Simulation summary

formula	system	theory	remark	result
an O dangling bond (backed by one Ge) near the interface of GeO2 on Ge(110)	1.6 Å into the amorphous GeO2 from interface 1, Fermi level at the VBM of Ge, against H2 molecules	DFT-r2SCAN	one site in one model; the defect moves or rebonds away from this site; its rebonding leaves an atom further out short of a bond; not checked against measurements	formation energy in charge state 0, referenced to the H-passivated site 1.34 eV
dangling bond on an In atom bonded to two P and one O, close to the interface of In-terminated InP(001) with HfO2	1.0 Å into the InP from interface 2, the lower cation-terminated (001) face of InP against HfO2, Fermi level at the VBM of InP, against H2 molecules	DFT-r2SCAN	one site in one model; not checked against measurements	formation energy in charge state +1, referenced to the H-passivated site -1.42 eV